Simulation summary

DD-PBE0 predicts that substitutional N at the O site in low-density amorphous InGaZnO4 (ρ = 5.24 g/cm³) (at an O site originally bonded to Ga at 1.91 Å, Zn at 1.95 Å, In at 2.17 Å) (remark: a learned potential made the glass; not checked against measurements, and a related check on crystals missed; one site in one model) has a transition level (+1/−1) below Ec of 1.99 eV and a transition level (+1/−1) above Ev of 1.93 eV.